DFT results

According to PBEsol, Zn substituting for Cu in rhombohedral AgCuF<sub>6</sub> in R-3, no. 148 (1 in every 4 substituted) (remark: doubtful: two programs disagree under PBEsol) has a substitution energy of -1.58 eV. According to r2SCAN, B substituting for N in pyrite-type GeN<sub>2</sub> (1 in every 16 substituted) has a substitution energy of 1.88 eV. At the PBEsol level, Hg substituting for Zn (site 1 of 4) in orthorhombic BeZn<sub>7</sub>Te<sub>8</sub> in Amm2, no. 38 (1 in every 14 substituted) shows a substitution energy of 0.64 eV. According to r2SCAN+D3(BJ), S substituting for N in cubic Ti<sub>3</sub>Zn<sub>3</sub>N in Fd-3m, no. 227 (1 in every 4 substituted) has a substitution energy of 1.01 eV. According to PET-MAD-S 1.6 (machine-learned potential), Sn substituting for In (4-fold site) in CaIn5O8 in F-43m (1 in 20) has a substitution energy of -0.28 eV. At the r2SCAN+SOC level, Ta substituting for Ca in Ca2Zn7Al in P-4m2 (1 in 8) (remark: doubtful: it includes the strain energy of another functional's geometry) shows a substitution energy of 2.59 eV. At the r2SCAN+SOC level, Zr substituting for Ta in tetragonal Ta<sub>2</sub>MoMn in P4/mmm, no. 123 (1 in every 16 substituted) shows a substitution energy of 0.61 eV. At the r2SCAN+SOC level, Bi substituting for Si in orthorhombic Ti<sub>5</sub>Ge<sub>2</sub>Si in Fmmm, no. 69 (1 in every 4 substituted) (remark: doubtful: it includes the strain energy of another functional's geometry) shows a substitution energy of 1.02 eV. At the r2SCAN+D3(BJ)-ATM+SOC level, Ti substituting for Y in AlB2-type YB<sub>2</sub> in P6/mmm, no. 191 (1 in every 8 substituted) shows a substitution energy of -0.37 eV. At the HSE06 level, N substituting for O (next to 2 Al, 1 Fe and 1 Mg) in orthorhombic MgFeAlO<sub>4</sub> in Imma, no. 74 (1 in every 16 substituted) (remark: doubtful: it includes the strain energy of another functional's geometry) shows a substitution energy of 5.21 eV. According to LDA, Sn substituting for Ni in trigonal Ti<sub>3</sub>NiS<sub>6</sub> in P-31c, no. 163 (1 in every 4 substituted) (remark: doubtful: it includes the strain energy of another functional's geometry) has a substitution energy of 0.60 eV. According to TM, As substituting for Ge (site 1 of 5) in trigonal Sn<sub>5</sub>Ge<sub>5</sub>Si<sub>2</sub> in P3m1, no. 156 (1 in every 15 substituted) (remark: doubtful: it includes the strain energy of another functional's geometry) has a substitution energy of 0.23 eV. According to r2SCAN+D3(BJ), vanadium substituting for Zr in trigonal ZrPt<sub>2</sub>Se<sub>6</sub> in P-3m1, no. 164 (1 in every 4 substituted) has a substitution energy of 2.48 eV. At the LDA level, Os substituting for Ru in tetragonal Ta<sub>2</sub>RuNiSn<sub>2</sub> in I-42d, no. 122 (1 in every 4 substituted) (remark: doubtful: it includes the strain energy of another functional's geometry) shows a substitution energy of 0.31 eV. According to PBEsol, Se substituting for Nb in monoclinic LaNbO<sub>4</sub> (1 in every 4 substituted) has a substitution energy of 8.04 eV. At the r2SCAN+rVV10 level, Re substituting for W in cubic WO<sub>3</sub> (1 in every 8 substituted) (remark: doubtful) shows a substitution energy of 1.93 eV. According to r2SCAN, a P_O center (site 4 of 4) in RbSO₄F in P1̄ (1 of 16 replaced) has a substitution energy of -0.38 eV. At the revTPSS level, Fe substituting for Ni in hexagonal CoNiAl<sub>6</sub> in P-6m2, no. 187 (1 in every 4 substituted) (remark: doubtful: it includes the strain energy of another functional's geometry) shows a substitution energy of -0.48 eV. According to PBEsol, Cd substituting for In (9-fold site) in tetragonal AgIn<sub>5</sub> in I4/mcm, no. 140 (1 in every 20 substituted) has a substitution energy of -0.07 eV. At the HSE06 level, Al substituting for Hg in orthorhombic KHgC<sub>2</sub>N<sub>2</sub>I in Cmcm, no. 63 (1 in every 6 substituted) (remark: doubtful: it includes the strain energy of another functional's geometry) shows a substitution energy of 0.37 eV. At the PET-OMat-S (machine-learned potential) level, Ta substituting for Nb in monoclinic AlNbO<sub>4</sub> (1 in every 6 substituted) shows a substitution energy of -1.07 eV. According to r2SCAN+SOC, W substituting for Ti in tetragonal TiCuSn<sub>4</sub> in P4/mcc, no. 124 (1 in every 4 substituted) has a substitution energy of 1.06 eV. According to r2SCAN, I substituting for Se (next to 3 Cd and 1 Hg) in Cd4Hg3S5Se2 in Cm (1 in 6) has a substitution energy of 0.51 eV. At the HSE06 level, Mn substituting for Ru in B20 RuGe in P213 (1 in 16) (remark: doubtful: it includes the strain energy of another functional's geometry) shows a substitution energy of 0.63 eV. At the r2SCAN level, Gd substituting for Y in tetragonal MgY<sub>2</sub>Ag<sub>5</sub> in I4/mmm, no. 139 (1 in every 8 substituted) shows a substitution energy of 0.22 eV. At the PBEsol level, Zn substituting for Cu (site 1 of 3) in tetragonal Ag<sub>5</sub>Cu<sub>3</sub> in P4mm, no. 99 (1 in every 12 substituted) shows a substitution energy of -0.41 eV. According to r2SCAN+D3(BJ)-ATM, Zr substituting for W (site 2 of 2) in monoclinic W<sub>2</sub>TiMoSe<sub>8</sub> in Cm, no. 8 (1 in every 4 substituted) (remark: doubtful: it includes the strain energy of another functional's geometry) has a substitution energy of -1.31 eV. At the SCAN+rVV10 level, vanadium substituting for Ti (site 2 of 2) in orthorhombic HfTi<sub>2</sub>SiO<sub>8</sub> in Cmm2, no. 35 (1 in every 4 substituted) (remark: doubtful: it includes the strain energy of another functional's geometry) shows a substitution energy of 2.23 eV. According to HSE06, Si substituting for Ge in hexagonal Ca<sub>2</sub>PtGe<sub>3</sub> in P6/mmm, no. 191 (1 in every 12 substituted) (remark: doubtful: it includes the strain energy of another functional's geometry) has a substitution energy of -0.05 eV. According to HSE06, Pd substituting for Ge (next to 3 Co and 6 Ti) in trigonal TiCoGe in P31m, no. 157 (1 in every 9 substituted) (remark: doubtful: it includes the strain energy of another functional's geometry) has a substitution energy of 0.52 eV. At the PBEsol level, Hg substituting for Al in monoclinic In<sub>2</sub>AlAs<sub>3</sub> in Cm, no. 8 (1 in every 5 substituted) (remark: doubtful) shows a substitution energy of 1.54 eV. At the PET-OMat-S+D3(BJ) (machine-learned potential) level, Li substituting for Zn in CdHgZnS3 in P1 (1 in 4) shows a substitution energy of -0.35 eV.